At the hybrid DFT (HSE06) level, CaMnSe<sub>2</sub> (space group P-4m2, no. 115) shows a computed band gap of 3.19 eV. At the DFT (r2SCAN) level, NaAuGe (space group Imm2, no. 44) shows a computed band gap of 0.00 eV. According to G0W0 with spin-orbit coupling, La<sub>3</sub>BiO<sub>6</sub> (space group R-3, no. 148) has a computed band gap of 4.14 eV. At the hybrid DFT (HSE06) level, Sr<sub>2</sub>MnSbO<sub>6</sub> (space group I4/m, no. 87) shows a computed band gap of 1.98 eV. At the an optimally tuned hybrid with spin-orbit coupling level, NaYMo<sub>2</sub>O<sub>8</sub> (space group I-4, no. 82) shows a computed band gap of 5.28 eV. According to hybrid DFT (HSE06), Bi<sub>3</sub>GaS<sub>6</sub> (space group Cmc2<sub>1</sub>, no. 36) has a computed band gap of 2.13 eV. At the hybrid DFT (HSE06) level, ReTeSe (space group F-43m, no. 216) shows a computed band gap of 0.63 eV. At the hybrid DFT (HSE06) level, TiNb3O6 (space group R-3) shows a computed band gap of 1.39 eV. According to DFT (r2SCAN), Sc<sub>5</sub>SbTe<sub>4</sub> (space group R-3m, no. 166) has a computed band gap of 0.00 eV. At the DD-r2SCANH with spin-orbit coupling level, YAlO<sub>3</sub> (space group Pnma, no. 62) shows a computed band gap of 8.64 eV. At the hybrid DFT (HSE06) level, Tm2GeTe (space group R-3m) (remark: 4f levels left out) shows a computed band gap of 0.00 eV. At the HSEsol level, LiSbS (space group P4/nmm, no. 129) shows a computed band gap of 0.00 eV. According to r2SCAN+rVV10, CsAgZrTe<sub>3</sub> (space group Cmc2<sub>1</sub>, no. 36) has a computed band gap of 0.46 eV. At the hybrid DFT (HSE06) level, CdGaO(BO3) (space group Ccc2) shows a computed band gap of 4.25 eV. At the HSE06 with spin-orbit coupling level, Y<sub>4</sub>O<sub>4</sub>S<sub>3</sub> (space group Amm2, no. 38) shows a computed band gap of 3.09 eV. At the hybrid DFT (HSE06) level, PbTi<sub>2</sub>O<sub>5</sub> (space group Pmmn, no. 59) shows a computed band gap of 4.07 eV. At the hybrid DFT (HSE06) level, Mg<sub>2</sub>CdTe<sub>3</sub> (space group Cmc2<sub>1</sub>, no. 36) shows a computed band gap of 2.71 eV. According to hybrid DFT (HSE06), YInSe2 (space group R-3m) has a computed band gap of 1.25 eV. At the an optimally tuned hybrid with spin-orbit coupling level, CsMgAlF<sub>6</sub> (space group Imma, no. 74) shows a computed band gap of 12.95 eV. According to DFT (r2SCAN), BaGaBi<sub>2</sub> (space group C2/c, no. 15) has a computed band gap of 0.00 eV. According to DD-RSH-CAM with spin-orbit coupling, CaGa<sub>2</sub>Te<sub>4</sub> (space group Cccm, no. 66) has a computed band gap of 1.10 eV. According to hybrid DFT (HSE06), cubic perovskite LaAlO<sub>3</sub> has a computed band gap of 4.86 eV. As measured, LaAlO3 (perovskite, R-3c) has a band gap of 5.6 eV. According to hybrid DFT (HSE06), SrHo<sub>2</sub>PdO<sub>5</sub> (space group P4/mbm, no. 127) (remark: 4f levels left out) has a computed band gap of 3.99 eV. At the hybrid DFT (HSE06) level, periclase (MgO) shows a computed band gap of 6.56 eV. In experiments on it, the band gap is 7.6 eV.